r²SCAN predicts that Mo2W5V5 [C2/m] has a D(EF) with spin-orbit interaction of 0.61 per eV per atom.
r2SCAN+rVV10 gives MnAgTe3 [C2/c] a D(EF) with spin-orbit interaction of 0.42 per eV per atom.
r²SCAN predicts that Ga5PtSc3 [P-62m] has a D(EF) with spin-orbit interaction of 0.24 per eV per atom.
r²SCAN predicts that AuAgYLa [Amm2] has a D(EF) with spin-orbit interaction of 0.71 per eV per atom.